Simulation summary

We ran PBE0-D3(BJ)//ωB97X-D3(BJ) on the RhH(CO)2···SiHCl3 product complex formed by gas-phase ligand exchange between RhCl(CO)2 and SiH2Cl2 (singlet) (remark: not checked against measurements) and found that its enthalpy at 298 K relative to the separated reactants is -107.9 kJ/mol. We ran HSE on Ti on Al's site in wurtzite AlN (P63mc) (in its lowest form at each charge) (remark: not checked against measurements) and found that its relaxation volume (charge 0) is 4.8 Å³, its slope of the formation energy with tensile biaxial strain in the (001) plane (charge 0) is -143 meV/%, its slope of the formation energy with tensile strain under uniaxial stress along [100] (charge 0, minimum over orientations) is -56 meV/% and its slope of the formation energy with tensile strain under uniaxial stress along [100] (charge 0, maximum over orientations) is -39 meV/%. When wurtzite ZnO with Mg on 25% of the cation sites, with the dopants confined to every second basal plane (stress-free, Zn36Mg12O48 cell, single domain) is calculated with HSE (remark: not checked against measurements), the piezoelectric constant e33 is 1.27 C/m², the piezoelectric constant e31 is -0.57 C/m², the piezoelectric constant e15 is -0.43 C/m² and the piezoelectric constant e31,f of a clamped film is -1.20 C/m². When Hf0.5Zr0.5O2 with the monoclinic P21/c structure and dual cation substitution by Y (12.5%) and Ta (12.5%) (stress-free, one quasi-random Hf12Zr12Y4Ta4O64 cell) is calculated with r²SCAN (remark: not checked against measurements), the energy relative to the polar Pca21 phase is -37.5 meV per formula unit. When an In atom (bonded to 5 O; 3.73 Å from the defect) at interstitial H (charge +1; as a hydroxyl; nearest metals In at 2.5 Å, In at 2.6 Å, In at 2.9 Å, In at 3.2 Å and Zn at 3.2 Å) in a-In-Zn-O (cation ratio In:Zn = 1:1) is calculated with HSE06 on r2SCAN geometries (remark: such values missed their lab check, which had only other elements; a learned potential made the glass; includes a lasting rearrangement of the glass), the quadrupole coupling C_Q of ¹¹⁵In is 182 MHz. When a substitutional Pt dopant next to a substitutional Sn dopant in c-silicon (net spin 0 μB at charge 0 and 1 μB at charge -1) is calculated with HSE (remark: the spin is unsure), the mass-weighted displacement ΔQ between the charge states (0/-1) is 1.80 amu^½ Å and the largest displacement of an atom between the charge states (0/-1) is 0.09 Å. We ran r²SCAN on the oxygen recoil atom in SiO2 (silica) (α-quartz structure, bonded to 2 Si, 180-atom cell at 0 K, kicked about 3° off the line of one of its bonds, away from that neighbour, 43° from pointing at a bonded neighbour, 109° from the c axis, on a line that passes 1.1 Å from the Si atom 1.2 Å ahead, one trajectory after a recoil of 18.8 eV) (remark: not checked against measurements) and found that its energy stored in the relaxed damage is 8.23 eV. We ran rev-vdW-DF2//r2SCAN+rVV10 on the etch step *MoBr2 + *Br → MoBr3(g) (the Mo is an adatom, and takes Br from the terrace) on Mo(110) with 0.9×10¹⁴ cm⁻² Br adsorbed on the terrace (1.12 nm² cell) (remark: not checked against measurements; a higher saddle may lie on the way; other bonds change too; the open-shell product is less sure; the saddle may be that of another motion) and found that its overall barrier (largest rise from any state to a later one, desorption included) is 6.49 eV. We ran HSE06 on r2SCAN+rVV10 geometries on a slab model of the orthorhombic Pca21 Hf0.5Zr0.5O2 (101) surface (free-standing, 8 cation layers) (polar axis c, Hf and Zr in alternate planes, with 1 × (NH2⁻ added on the positive face and H⁺ added on the negative face) per 37 Å² cell) (remark: not checked against measurements; sensitive to the arrangement of H; the k-mesh can miss a band edge) and found that its ionisation energy (polarization's positive face) is 6.85 eV, its ionisation energy (polarization's negative face) is 6.34 eV, its electron affinity (polarization's positive face) is 1.89 eV, its electron affinity (polarization's negative face) is 1.38 eV and its theoretical band gap (counting any surface states) is 5.0 eV. When the removal of one surface atom as W(g) on bare W(110) following chlorine adsorption, 3.5 × 10¹⁴ cm⁻² Cl added (0.85 nm² cell) is calculated with r2SCAN+rVV10 (remark: not checked against measurements; an upper bound), the removal energy (at the easiest site found, with any ligands taken from the surface) is 9.43 eV. When a Ga atom (bonded to 4 O; 3.15 Å from the defect) at an O vacancy holding one H (charge -1; as H on metal; the missing O was bonded to 2 In and 1 Ga; nearest metals In at 1.8 Å, Ga at 2.1 Å, In at 2.4 Å, In at 3.5 Å and Ga at 3.5 Å) in amorphous InGaZnO4 generated with a cooling rate of 270 K/ps is calculated with LAK on r2SCAN geometries (remark: such values missed their lab check; a learned potential made the glass; it may ionize in a larger cell; metals trap two of the electrons, and in HSE06 such forms are almost never as stable as charge +1), the quadrupole coupling C_Q of ⁷¹Ga is 29.7 MHz. When SiCl4(a) → SiCl3(a) + Cl(a) on the Si-terminated (10-12) face of NbSi2 is calculated with optB88-vdW//rev-vdW-DF2 (remark: the same calculation in rev-vdW-DF2 missed its lab check), the activation barrier from the adsorbed reactant is 0.50 eV and the energy of the transition state relative to the gas-phase reactant is -0.02 eV. When the appearance of F⁺ from gaseous TaOF2 under electron impact (co-products: TaOF + 2 e⁻) is calculated with ωB97M-V//ωB97X-D3(BJ) (remark: not checked against measurements; spin-contaminated), the thermochemical threshold energy at 0 K is 24.08 eV. We ran optB88-vdW//r2SCAN+rVV10 on the reaction HexSH → C6H13S* + H* (by S-H scission, with the H going to the surface's N; HexSH = hexanethiol) on bare TiN(100) (1.16 nm² cell) (remark: r2SCAN+rVV10 missed its lab check on barriers; crowded by its periodic images) and found that its activation barrier (from the adsorbed state) is 0.32 eV. When H2 adsorbed on hydroxylated monoclinic ZrO2(-111), with 4.5 bridging OH per nm², carrying the product of O-H* + Ru(tmm)(CO)3 → O-Ru(CO)3(tmm·H)* (1.33 nm² cell) is calculated with r2SCAN+rVV10 (remark: not checked against measurements), the molecular adsorption energy (negative if bound) is -0.17 eV. When HfOsSi (P-62m) (r2SCAN structure) is calculated with r2SCAN + Boltzmann transport with a constant mean free path (remark: this method missed its lab check; a component's sign depends on the scattering that is assumed; so anisotropic that a polycrystal's value can lie far from the mean), the ordinary weak-field Hall coefficient at 295 K (negative if electron-like) (field along a) is -2.46 ×10⁻¹⁰ m³/C, the ordinary weak-field Hall coefficient at 295 K (negative if electron-like) (field along c) is -12.6 ×10⁻¹⁰ m³/C and the ordinary weak-field Hall coefficient at 295 K (negative if electron-like) (averaged over directions) is -5.84 ×10⁻¹⁰ m³/C. We ran r2SCAN+rVV10//rev-vdW-DF2 on CH3NH2(a) → CH3NH(a) + H(a) on the Cu(111) facet (remark: the same calculation in rev-vdW-DF2 missed its lab check) and found that its activation barrier from the adsorbed reactant is 1.59 eV and its energy of the transition state relative to the gas-phase reactant is 0.58 eV. We ran r²SCAN on GaN in the flat-layer P6_3/mmc-type hexagonal structure (planarity imposed), with Mg on 12.5% and Hf on 12.5% of cation sites (stress-free, one quasi-random Ga36Mg6Hf6N48 cell) (remark: not checked against measurements) and found that its lattice constant a is 3.394 Å and its lattice constant c is 4.650 Å. When zinc blende ZnO with uncompensated vacancies on 2.08% of the O sites (stress-free, Zn48O47 cell) is calculated with GGA-PBEsol (remark: not checked against measurements), the lattice constant a is 4.533 Å. We ran r2SCAN-D4//ωB97X-D3(BJ) on the appearance of F⁺ from gaseous RuF3Cl under electron impact (co-products: RuF2Cl + 2 e⁻) (remark: not checked against measurements; a ground state's spin is unsure) and found that its thermochemical threshold energy at 0 K is 21.17 eV. We ran LAK on Os3MgB4 (Cmcm, no. 63) (r2SCAN structure, axes a < c < b) and found that its mean Fermi velocity is 4.50 ×10⁵ m/s. When the Mo-precovered (19.4 atoms/nm²) Si termination of tetragonal MoSi2(112) with one I adatom added (1.24 nm² cell) is calculated with rev-vdW-DF2 (remark: this method missed its lab check on clean surfaces; the surface itself rearranges; the layer rearranges into a lower form than its reference), the adsorption energy (negative if bound) is -4.32 eV and the change in adsorption energy from the clean surface (positive if weaker) is -1.61 eV. We ran B3LYP-D4/C-PCM with no outer waters on aqueous [NbCl6]⁻ (octahedral, singlet) and found that its zero-point energy is 18.3 kJ/mol, its harmonic wavenumber of the symmetric stretch of the bonds to Nb is 356 cm-1 and its coordination number of Nb is 6. We ran r2SCAN+rVV10 with HSE06 band edges on a Sn-for-Cd substitution in wurtzite cadmium selenide (in the growth that favours it most, with chemical potentials relative to the elements of -0.58 eV for Sn and -1.08 eV for Cd) (remark: not checked against measurements) and found that its formation energy with Fermi level at valence band top (charge +2) is -1.11 eV and its formation energy with Fermi level at valence band top (charge 0) is 1.02 eV. When an F atom (bonded to Ir of the surface) of reacted CF (split into CO (with O from the slab, on Ir) and F (on Ir)) on Ir(111) slab with a p(2×2) array of O adatoms in threefold fcc positions (¼ monolayer) (coverage 0.98 per nm²) is calculated with RPBE ΔSCF on r2SCAN+rVV10 geometries (remark: its lab check passed, but had no case like this; other products may be lower), the core-level F 1s binding energy (from the Fermi level, calibrated to one measured line) is 681.88 eV. When the Nb–Ir pair (neutral atoms, isolated) (lowest electronic state found, relative to the separate atoms) is calculated with scalar-relativistic MP2 (remark: not checked against measurements; lacks spin-orbit coupling, which matters here; less sure, as one determinant describes the pair poorly; far from CCSD(T), as second order isn't enough), the interaction energy (2 Å apart) is -8.174 eV. We ran r2SCAN+rVV10 on initially bare NiAl(110), after adsorbing 13.0 I per nm² (0.92 nm² cell) (remark: a rebuilt layer, which a real surface needn't reach) and found that its mean Bader charge before the modification (surface Al bonded to 1 I of the added atoms) is 1.51 e, its mean Bader charge after the modification (surface Al bonded to 1 I of the added atoms) is 1.69 e, its mean length of the intact back bonds to Ni before the modification (surface Al bonded to 1 I of the added atoms) is 2.513 Å and its mean length of the intact back bonds to Ni after the modification (surface Al bonded to 1 I of the added atoms) is 2.470 Å. We ran r2SCAN+rVV10 on one Rh atom on suspended single-layer 1T-HfSe2 with a closest-spaced pair of V_Se, one per face (where it lands, in a periodic sheet of 46 atoms) (remark: the spin state depends on the k-mesh) and found that its highest filled level relative to the vacuum (on the atom's side) is -4.90 eV and its lowest empty level relative to the vacuum (on the atom's side) is -4.74 eV. When an O interstitial in sapphire (alumina) (charge +2, spin 1, about C1 symmetry, nucleus: O with 4 Al at 1.87 to 2.02 Å, 2.19 Å from the atom with the most spin) is calculated with DD-PBE0 on HSE06 geometries (remark: a lower, rearranged state exists; the ground state is unsure), the isotropic ¹⁷O hyperfine coupling a is -15.7 MHz, the axial ¹⁷O hyperfine coupling b (A∥ = a + 2b) is -14.2 MHz, the quadrupole coupling eQVzz/h of ¹⁷O is -1.10 MHz and the net spin on the atom (in its Voronoi cell) is 0.158 electrons. When CH3CC(a) → CH2CC(a) + H(a) on the Al-terminated (110) face of Al3Ti is calculated with rev-vdW-DF2 (remark: this method missed its lab check), the activation barrier from the adsorbed reactant is 1.29 eV. When SiH3Cl(ads) → SiH2Cl(ads) + H(ads) on TiSi2(111) (C54 phase, Si termination, Si precoverage 8.8 nm⁻²) (1.36 nm² cell) is calculated with r2SCAN+rVV10//rev-vdW-DF2 (remark: the same calculation in rev-vdW-DF2 missed its lab check on clean surfaces' barriers), the activation barrier from the adsorbed reactant is 0.92 eV, the reverse activation barrier from the separately adsorbed products is 1.61 eV and the energy of the transition state relative to the gas-phase reactant is 0.61 eV. When gaseous CHF2CH2 (name: 2,2-difluoroethyl radical) is calculated with binary-encounter-Bethe (BEB) theory on Hartree-Fock orbitals with an ωB97M-V threshold (remark: not checked against measurements), the total electron-impact ionization cross section at 12 eV is 0.109 Å², the total electron-impact ionization cross section at 15 eV is 0.297 Å², the total electron-impact ionization cross section at 20 eV is 1.01 Å², the total electron-impact ionization cross section at 30 eV is 2.90 Å², the total electron-impact ionization cross section at 50 eV is 4.99 Å² and the total electron-impact ionization cross section at 70 eV is 5.80 Å².